MACE-MPA-0 (machine-learned potential) predicts that zinc-blende SiC (-1.2% uniaxial deformation along [001]) has an energy relative to the unstrained structure of 1.160 meV per atom and a uniaxial stress (tension positive) of -2.907 GPa.
rigid-ion Morse (force field) predicts that MgGeO3 (space group C2/m) (-1% equibiaxial strain in (001)) has an energy relative to the unstrained structure of 1.849 meV per atom and a mean in-plane normal stress in the tension-positive convention of -2.672 GPa.
PET-OMAD-S (machine-learned potential) predicts that Ga4AlP2As3 (space group R3m) (+1% biaxial (0001) strain at constant perpendicular cell length) has an energy relative to the unstrained structure of 2.324 meV per atom and a mean in-plane normal stress in the tension-positive convention of 1.677 GPa.
PBEsol gives trigonal Te (-1.6% uniaxial deformation along [11-20]) an energy relative to the unstrained structure of 1.101 meV per atom and a uniaxial stress (tension positive) of -0.578 GPa.
SevenNet-0 (machine-learned potential) predicts that ordered CoGe0.25Si0.75 (space group R3) (-1.5% equibiaxial strain in (0001)) has an energy relative to the unstrained structure of 5.064 meV per atom and a mean in-plane normal stress in the tension-positive convention of -4.854 GPa.
PET-OMAD-S (machine-learned potential) gives CuAu-ordered GaP0.5As0.5 (space group P-4m2) (+1% equibiaxial strain in (100)) an energy relative to the unstrained structure of 1.960 meV per atom and a mean in-plane normal stress in the tension-positive convention of 1.463 GPa.
PET-MAD-S 1.6 (machine-learned potential) gives ordered AlP0.5As0.5 (space group R3m) (+1% equibiaxial strain in (0001)) an energy relative to the unstrained structure of 2.188 meV per atom and a mean in-plane normal stress in the tension-positive convention of 1.602 GPa.
PET-OMat-S (machine-learned potential) predicts that ordered MnS0.5Se0.5 (space group P3m1) (+1.6% equibiaxial strain in (10-10)) (remark: not the ground state) has an energy relative to the unstrained structure of 3.048 meV per atom and a mean in-plane normal stress in the tension-positive convention of 1.244 GPa.